Calculated properties

1. Mg6As3Bi (space group R-3m), -0.75% equibiaxial strain in (0001): PBEsol calculated band gap 0.00 eV
2. IrCo3Si4 (space group R3), ε_biax = -3% in the (0001) plane, all other strains zero: PBE average nearest-neighbor distance 2.310 Å, shortest Si nearest-neighbour distance 2.302 Å, longest Si bond length in the first coordination shell 2.872 Å